First-principles data

## tetragonal Ni₅GeSi (P4/mmm)
TM results
formation energy: -0.40 eV per atom

## rhombohedral InAl₄P₃As₂ (R3m), P = 4.5 GPa
r2SCAN meta-GGA results
volume: 21.3 A^3/atom

## Ta₃AlC₂ MAX phase, uniaxial strain ε = +1% along [0001]
DFT-LDA results
computed electronic band gap: 0.00 eV

## tetragonal Si₃Ge₂Sn (I4̄m2), P = 3 GPa
r2SCAN+rVV10 results
volume: 22.2 A^3/atom

## rhombohedral AuF₃ (R3̄m)
vdW-DF3-opt1 results
highest zone-center phonon frequency of the computed cell: 541.4 cm-1

## orthorhombic ZrAuCu₂ (Pmm2), cell parameters taken from ZrAuAg₂
HSE06 hybrid DFT results
average DOS within approximately ±0.2 eV of the Fermi level: 0.534 states/eV per atom
mean Fermi velocity ⟨vF⟩: 5.037 10⁵ m/s

## monoclinic VAu (P2₁/m)
r2SCAN meta-GGA results
formation energy: -0.02 eV per atom

## cubic ZrNbV₄ (F4̄3m), uniaxial strain ε = -1% along [111]
HSE06 hybrid DFT results
average DOS within approximately ±0.2 eV of the Fermi level: 1.422 states/eV per atom
strain energy per atom: -0.397 meV/atom
uniaxial normal stress (compression negative): 0.872 GPa